According to r2SCAN+rVV10, monoclinic InHg2Se3I [P21] has a calculated density of 6.82 g/cm^3 and an E_coh per atom of 2.38 eV/atom.

At the DFT-r2SCAN level, tetragonal CdPd2Lu [P4/mmm] shows a calculated density of 11.33 g/cm^3, an E_coh per atom of 4.11 eV/atom and a density of states at the Fermi level of 0.57 per eV per atom.

At the DFT-r2SCAN level, monoclinic LiN3 [C2/m] shows a calculated density of 1.76 g/cm^3, an energy relative to competing phases of -5 meV/atom, an E_coh per atom of 4.15 eV/atom and a density of states at the Fermi level of 0.28 per eV per atom. In the lab, LiN3 (monoclinic, C2/m) shows a density of 1.83 g/cm³.

At the DFT-r2SCAN level, tetragonal Zn2ScGe [P4/mmm] shows a calculated density of 6.32 g/cm^3, an energy relative to competing phases of 37 meV/atom, an E_coh per atom of 3.15 eV/atom and a density of states at the Fermi level of 0.26 per eV per atom.

At the r2SCAN+rVV10 level, NaSrAsTe3 [P1] shows a calculated density of 4.67 g/cm^3, an energy relative to competing phases of 63 meV/atom and an E_coh per atom of 3.19 eV/atom.

According to DFT-r2SCAN, orthorhombic Hg2AgTe2I [Cmc21] has a calculated density of 6.87 g/cm^3, an energy relative to competing phases of 8 meV/atom and an E_coh per atom of 1.83 eV/atom.

According to DFT-r2SCAN, tetragonal CdSrF4 [P4/mmm] has a calculated density of 5.25 g/cm^3 and an E_coh per atom of 4.41 eV/atom.

At the DFT-PBEsol level, rhombohedral ThGe2O6 [R32] shows a calculated density of 7.66 g/cm^3.

According to DFT-r2SCAN, tetragonal Mg3Li2As3 [I-4m2] has a calculated density of 2.99 g/cm^3, an energy relative to competing phases of 141 meV/atom, an E_coh per atom of 2.81 eV/atom and a density of states at the Fermi level of 0.49 per eV per atom.

At the DFT-r2SCAN level, rhombohedral InMg2Li2 [R-3m] shows a calculated density of 3.01 g/cm^3 and a density of states at the Fermi level of 0.232 per eV per atom.

At the DFT-r2SCAN level, cubic TaBe4NaO7 [F-43m] shows a calculated density of 5.11 g/cm^3, an energy relative to competing phases of 20 meV/atom and an E_coh per atom of 6.32 eV/atom.

At the DFT-r2SCAN level, YbGaAl [P63mc] shows a calculated density of 7.31 g/cm^3, an energy relative to competing phases of 9 meV/atom, an E_coh per atom of 3.39 eV/atom and a density of states at the Fermi level of 0.49 per eV per atom.

According to r2SCAN+rVV10, monoclinic V2Pb2O7 [C2/c] has a calculated density of 6.56 g/cm^3, an energy relative to competing phases of 18 meV/atom and an E_coh per atom of 5.48 eV/atom. Experimentally, V2Pb2O7 (chervetite, P21/c) has a density of 6.49 g/cm³.

At the DFT-r2SCAN level, tetragonal SnCd2Cs2Sb [P4mm] shows a calculated density of 5.44 g/cm^3, an energy relative to competing phases of 64 meV/atom, an E_coh per atom of 1.90 eV/atom and a density of states at the Fermi level of 0.24 per eV per atom.

According to DFT-r2SCAN, orthorhombic K2SiAs2 [Ibam] has a calculated density of 2.87 g/cm^3 and an E_coh per atom of 3.01 eV/atom.

According to r2SCAN+rVV10, RbPaO3 [Pm-3m] (no spin) has a calculated density of 7.26 g/cm^3 and an E_coh per atom of 6.64 eV/atom.